Simulation summary

According to MS0, BaAgSi(11-20) surface (P6_3/mmc) (4.4 Å film) has an average DOS within approximately ±0.2 eV of the Fermi level of 0.806 states/eV per atom.

According to r2SCAN+D3(BJ), the (10-10) surface of MgPtSn (P-62m) (10.7 Å film) has an average DOS within approximately ±0.2 eV of the Fermi level of 0.345 states/eV per atom.

According to r2SCAN, FePt2Ni (I-4m2) has an average DOS within approximately ±0.2 eV of the Fermi level of 0.770 states/eV per atom, a mean carrier speed at the Fermi energy of 3.183 10⁵ m/s, a spin polarization near EF of -56.87 % and a largest on-site spin moment of 3.394 μ_B.

According to PBEsol, Pt2AuZn3(110) surface (P4/mmm) (6.0 Å film) has an average DOS within approximately ±0.2 eV of the Fermi level of 0.371 states/eV per atom.

At the HISS level, Rh3Pd(110) surface (P4/mmm) (3.8 Å film) shows an average DOS within approximately ±0.2 eV of the Fermi level of 0.748 states/eV per atom.

At the HSE06 level, ε-Cu3Sn(001) surface (Pmmn) (14.3 Å film) shows an average DOS within approximately ±0.2 eV of the Fermi level of 0.269 states/eV per atom.

At the PBEsol level, TaRh3(0001) surface (R-3m) (4.4 Å film) shows an average DOS within approximately ±0.2 eV of the Fermi level of 1.078 states/eV per atom.

According to LDA, Fe3Ir(100) surface (Pmmn) (8.0 Å film) (remark: doubtful) has an average DOS within approximately ±0.2 eV of the Fermi level of 1.312 states/eV per atom, a spin polarization near EF of -15.64 % and a largest on-site spin moment of 1.993 μ_B.

At the r2SCAN level, a (101) slab of FePt4Pd (about 11 Å thick) shows an average DOS within approximately ±0.2 eV of the Fermi level of 1.071 states/eV per atom, a spin polarization near EF of -8.70 % and a largest on-site spin moment of 3.469 μ_B.

At the PBEsol level, LiCu2Si(110) surface (Fm-3m) (6.0 Å film) shows an average DOS within approximately ±0.2 eV of the Fermi level of 0.414 states/eV per atom.

According to PBEsol, a (100) slab of LaRhPdSbAs (about 9 Å thick (on the ordered crystal's own axes), with Cu for the outermost Rh) has an average DOS within approximately ±0.2 eV of the Fermi level of 0.422 states/eV per atom.

At the r2SCAN+D3(BJ) level, a freestanding sheet of MoVS4 (Cm) (1 layer) shows an average DOS within approximately ±0.2 eV of the Fermi level of 0.473 states/eV per atom.